Crystal  Symmetry  Case  Theory  Formation energy E_f [eV]
AsSe2  C2, #5  neutral Se monovacancy, site 4c at 0.09 0.37 0.57, Se-rich  r2SCAN+rVV10  0.79
ZnAlPS  R3m  neutral S vacancy, S-rich  DFT (r2SCAN)  4.29
CaCu3Co4O12  Im-3, #204  neutral O monovacancy, O-rich  r2SCAN+U  1.76
δ-GaSe  P63mc  neutral Se vacancy, site 2a at 0 0 0.21, Se-rich  r2SCAN+rVV10  3.14
L-LiTa3O8  -  neutral Li monovacancy, Li-rich  DFT (r2SCAN)  5.88
Ag2GeSe2S  Cmc21, #36  neutral Ag monovacancy, Ag-rich  r2SCAN+rVV10  0.47
PtAg3  Pm-3m, #221  neutral Pt monovacancy, Pt-rich  DFT (r2SCAN)  0.81
Sc3IrC4  Immm, #71  neutral Ir monovacancy, Ir-rich  DFT (r2SCAN)  2.43
chalcopyrite In0.5Ga0.5Sb  -  neutral Ga monovacancy, Ga-rich  r2SCAN+rVV10  2.12
NaZnZr2F11  C2/m, #12  neutral Zr monovacancy, Zr-rich  DFT (r2SCAN)  22.07
YPtP  P-6m2  neutral P vacancy, P-rich  DFT (r2SCAN)  3.39
Gd6MoO12  R-3, #148  neutral Gd monovacancy, Gd-rich  DFT (r2SCAN)  12.45
In2AsSe  R-3m  neutral In vacancy, In-rich  DFT (r2SCAN)  0.89
Cu3Sn  P63/mmc, #194  neutral Cu monovacancy, Cu-rich  DFT (r2SCAN)  0.35
ordered Ga1.75Al0.25O3  P-1, #2  neutral O monovacancy, site 2i at 0.12 0.88 0.62, O-rich  DFT (r2SCAN)  4.29
molybdite (MoO3)  -  neutral Mo monovacancy, Mo-rich  r2SCAN+rVV10  11.72